* TaMnCoIr (#47): r2SCAN average interband ε₂ between 800 and 2500 nm 20
* SrCaAu2Bi2 (#164): r2SCAN+rVV10 average interband ε₂ between 800 and 2500 nm 10
* Ti5Ru4Pd (#123): r2SCAN average interband ε₂ between 800 and 2500 nm 30
* MoPd4Pt5 (#123): r2SCAN average interband ε₂ between 800 and 2500 nm 71
* IrPd3B2 (#12): r2SCAN average interband ε₂ between 800 and 2500 nm 36
* TbMg (#221): r2SCAN average interband ε₂ between 800 and 2500 nm 23
* Nb4SiBi2 (#140): r2SCAN average interband ε₂ between 800 and 2500 nm 28
* Ta3VMo8 (Immm): r2SCAN average interband ε₂ between 800 and 2500 nm 41
* Dy3SnC (#221): r2SCAN average interband ε₂ between 800 and 2500 nm 9.5
* Zr2O (#162): r2SCAN average interband ε₂ between 800 and 2500 nm 27
* TaIr2Cu (I4/mmm): r2SCAN average interband ε₂ between 800 and 2500 nm 33
* ScRu3Sn2 (P-3m1): r2SCAN average interband ε₂ between 800 and 2500 nm 19
* SrPdAg4 (#216): r2SCAN average interband ε₂ between 800 and 2500 nm 37
* Ba2InGaN (#11): r2SCAN+rVV10 average interband ε₂ between 800 and 2500 nm 6.5
* CaRu6As4 (#187): r2SCAN average interband ε₂ between 800 and 2500 nm 41
* Tc8N (#164): r2SCAN average interband ε₂ between 800 and 2500 nm 59
* SrCu5Au7 (#44): r2SCAN average interband ε₂ between 800 and 2500 nm 53
* Ba2Pt6SnP (C2/m): r2SCAN average interband ε₂ between 800 and 2500 nm 26
* CuGeAs2 (#122): r2SCAN average interband ε₂ between 800 and 2500 nm 15
* HfTiSi2 (P21/m): r2SCAN average interband ε₂ between 800 and 2500 nm 41
* Cu6Au5Zn (#71): r2SCAN average interband ε₂ between 800 and 2500 nm 14
* Zr2ZnIn3 (#65): r2SCAN average interband ε₂ between 800 and 2500 nm 23
* ZrTaIr2 (#38): r2SCAN average interband ε₂ between 800 and 2500 nm 30
* Sc2AuSi3 (#69): r2SCAN average interband ε₂ between 800 and 2500 nm 27
* Tl3InSn3S8 (#166): r2SCAN+rVV10 average interband ε₂ between 800 and 2500 nm 2.5
* NbCuGe2 (P4/nmm): r2SCAN average interband ε₂ between 800 and 2500 nm 26
* SrMg5Ge2 (Immm): r2SCAN average interband ε₂ between 800 and 2500 nm 22
* Ba2PtZn3Sn4 (#115): r2SCAN average interband ε₂ between 800 and 2500 nm 34
* V4Ru5In (#123): r2SCAN average interband ε₂ between 800 and 2500 nm 45
* CaAgAl3 (#63): r2SCAN average interband ε₂ between 800 and 2500 nm 27
* Ni2TaGa (P63/mmc): r2SCAN average interband ε₂ between 800 and 2500 nm 21
* RbKIn2Pb2 (#99): r2SCAN average interband ε₂ between 800 and 2500 nm 11